At the PBEsol level, orthorhombic ordered InP0.6Sb0.4 (space group Imm2, No. 44) shows an elastic Debye temperature θ_D of 243.4 K.

According to PET-OMAD-S (machine-learned potential), rhombohedral AgAu4CuSn6 (space group R3, No. 146) has an elastic Debye temperature θ_D of 177.2 K.

At the SevenNet-l3i5 (machine-learned potential) level, cubic Ag3Pt (space group Pm-3m, No. 221) shows an elastic Debye temperature θ_D of 231.3 K.

According to MACE-MPA-0 (machine-learned potential), Li5PCl2 (space group P2/m) has an elastic Debye temperature θ_D of 318.0 K.

According to SevenNet-l3i5 (machine-learned potential), monoclinic Mg2SnSiO6 (space group Cc, No. 9) has an elastic Debye temperature θ_D of 484.5 K.

According to PET-MAD-S 1.6 (machine-learned potential), orthorhombic Y2Re4SiGeC2 (space group Amm2, No. 38) has an elastic Debye temperature θ_D of 343.7 K.

At the SevenNet-0 (machine-learned potential) level, orthorhombic SnGeSi2O8 (space group Pmmm, No. 47) shows an elastic Debye temperature θ_D of 750.0 K.

According to PET-OMat-S (machine-learned potential), Co3Ir (space group Pm-3m) has an elastic Debye temperature θ_D of 406.2 K.

According to MACE-MPA-0 (machine-learned potential), orthorhombic Sc3Hf3FeTe2 (space group Amm2, No. 38) has an elastic Debye temperature θ_D of 248.9 K.

According to PET-OMat-S (machine-learned potential), monoclinic Zn2Cd6S3Se5 (space group Cm, No. 8) has an elastic Debye temperature θ_D of 211.2 K.

According to r²SCAN, monoclinic K4NiPdAs4 (space group C2/m, No. 12) has an elastic Debye temperature θ_D of 205.6 K.

According to PBEsol, trigonal LuScGa2O6 (space group P-3m1, No. 164) has an elastic Debye temperature θ_D of 524.8 K.